Computed values

r²SCAN predicts that V$_4$GeC$_2$As [P-6m2, no. 187] has a formation enthalpy of -0.57 eV/atom.
r²SCAN+rVV10 gives TlAcSeS [R3m, no. 160] an atomic volume of 32.3 A^3/atom.
r²SCAN predicts that YPdGe$_2$ [R-3m, no. 166] has a ρλ along the worst axis of 19.8 ×10⁻¹⁶ Ω m².
r²SCAN+rVV10 predicts that CrNbSe$_4$ [P2/m, no. 10] has a shortest Cr–Se bond length of 2.52 Å and a shortest Nb–Se bond length of 2.57 Å.
r²SCAN predicts that BaAg$_2$Zn$_3$ [C2/m, no. 12] has a Fermi-level density of states of 0.39 per eV per atom.
r²SCAN predicts that Sr$_3$Au$_4$ [Immm, no. 71] has a hyperbolic bandwidth of 0.00 eV and a mean imaginary part of the interband dielectric function from 800 to 2500 nm of 15.
HSE gives Rb$_2$NaZrCl$_6$ [Fm-3m, no. 225] a largest unsigned sphere-projected magnetic moment among zirconium sites of 0.56 μB.
r²SCAN gives Ru2RhAl3 [P4/mmm] an ε$_2$^inter(3 eV) of 9.9 and an ε$_2$^inter(5 eV) of 5.6.
r²SCAN predicts that MgNbO3F [C2/m] has an elastic modulus c$_{46}$ of -11.0 GPa.
r²SCAN gives HfRhSi2 [Cmcm] an absorption cross section per unit volume of a small sphere in water from 400 to 700 nm of 16 μm²/μm³ and an absorption cross section per unit volume of a small sphere in water from 700 to 1350 nm of 5.6 μm²/μm³.
r²SCAN+U gives CsPuO$_2$(CO$_3$) [P6$_3$/mmc, no. 194] a cesium 5p occupation number per atom of 5.9, a band center ε_5p − E$_{VBM}$ of occupied Cs states of -6.77 eV, a plutonium 6d occupation number per atom of 1.5, a band center ε_6d − E$_{VBM}$ of occupied Pu states of -4.08 eV, a plutonium 5f occupation number per atom of 5.0 and a band center ε_5f − E$_{VBM}$ of occupied Pu states of -0.97 eV.
r²SCAN predicts that Ag2HP3O9 [P-1] has an atomic volume of 12.2 A^3/atom.
r²SCAN gives LaYRhPd [F-43m, no. 216] an ε$_2$^inter(0.5 eV) of 9.2, an ε$_2$^inter(0.75 eV) of 22, an ε$_2$^inter(1 eV) of 28, an ε$_2$^inter(1.25 eV) of 23, an ε$_2$^inter(1.5 eV) of 16 and an ε$_2$^inter(2 eV) of 17.
r²SCAN+rVV10 predicts that Ca$_2$BiAs$_2$ [P4/mbm, no. 127] has an elastic modulus c$_{11}$ of 91.5 GPa, an elastic modulus c$_{12}$ of 54.6 GPa, an elastic modulus c$_{13}$ of 26.1 GPa, an elastic modulus c$_{33}$ of 101 GPa, an elastic modulus c$_{44}$ of 18.1 GPa and an elastic modulus c$_{66}$ of 51.3 GPa.
r²SCAN predicts that starovaite (KCu$_5$V$_3$O$_{13}$) has an electron m* at 3° relative to [110] of 2.6 m_0 and an electron m* at 20° relative to [1−10] of 6.4 m_0.
r²SCAN+U predicts that V(BF$_4$)$_2$ [C2/c, no. 15] has an elastic modulus c$_{44}$ of 3.2 GPa, an elastic modulus c$_{55}$ of 10.4 GPa, an elastic modulus c$_{66}$ of 27.0 GPa, an elastic modulus c$_{15}$ of -2.6 GPa, an elastic modulus c$_{25}$ of -3.3 GPa and an elastic modulus c$_{35}$ of -0.7 GPa.